Calculated properties

ordered Zr0.5Ti0.5O2 in Pmma, no. 51 by SevenNet-l3i5+D3(BJ) (machine-learned potential) -> formation energy -3.18 eV per atom; vs experimental value: ZrTiO4 (Pbcn): formation enthalpy = -2024.1 kJ/mol (298 K)